When Ba substituting for Rb (site 1 of 2) in RbCl in R3m (1 in 14) is calculated with r²SCAN, the lattice constant a is 4.612 Å, the lattice constant c is 24.14 Å, the mean distance from the doped site to its 6 nearest neighbours is 3.102 Å and the change in volume per atom is 2.643 %. When P substituting for S in MgZn3STe3 in Amm2 (1 in 4) is calculated with r²SCAN, the substitution energy is 1.7 eV. When Pd substituting for Ni (site 3 of 3) in CoNi4O8 in C2/m (1 in 8) is calculated with r²SCAN, the lattice constant a is 9.825 Å, the lattice constant b is 5.695 Å, the lattice constant c is 5.685 Å, the mean distance from the doped site to its 6 nearest neighbours is 1.983 Å and the change in volume per atom is 2.364 %. When the (010) surface of GaAl2PSb2 in Cm (8.4 Å film) is calculated with r²SCAN+D3(BJ)-ATM, the surface energy is 0.8 J/m². We ran PET-OMAD-S (machine-learned potential) on La3Ag2Zn in P4/mmm, #123 (remark: doubtful: it relaxed to a cell whose proportions differ from the given one's by over 8%) and found that its bulk modulus is 51 GPa. When a 2D sheet of P2S3 in Pmn21, #31 (2L) is calculated with r²SCAN, the computed band gap is 2.7 eV. We ran HSE06 on a Tl dopant on an In site (site 2 of 2) in Gd3InO6 in R-3, #148 (1-in-4 replacement) and found that its computed widest gap near the Fermi level is 4.248 eV, its computed gap between filled and empty levels is 4.248 eV, its net spin moment of the cell is 84 μB and its largest spin moment on one atom is 6.927 μB. When a neutral interstitial O atom in Ca3Ag4Al7 in P-1, #2 (28 atoms per supercell) is calculated with r²SCAN+rVV10, the density of states within about 0.4 eV of the Fermi level is 0.347 states/eV per atom. When PtCu3Al4 in Im-3m, #229 is calculated with PBEsol (remark: doubtful: two programs disagree under PBEsol), the refractive index at 193 nm is 1.427. We ran HSE06 on Mg4ScTi3Rh4Pt4 in P-42m and found that its volume is 15 Å³ per atom. When a Sn dopant on a Sb site in a sheet of BiSbSeTe2 (1-in-7 replacement) is calculated with WC, the computed widest gap near the Fermi level is 0.353 eV and the computed gap between filled and empty levels is 0.020 eV. When Ag5Te2Se in C2/c, #15 is calculated with WC (remark: doubtful: it includes the strain energy of another functional's geometry), the formation energy is 0.1 eV per atom.